First-principles data

β-Si3N4 (space group P63/m), P on Si's site next to a vacancy of N, on the N site with 3 Si neighbours at a mean 1.74 Å, net spin 0 μB at charge +2 and 1 μB at charge +1 | HSE (remark: one charge is never the lowest (negative U); such values missed their lab check) | E_rel (q = +2, from the q = +1 geometry) 1.93 eV | E_rel (q = +1, from the q = +2 geometry) 1.00 eV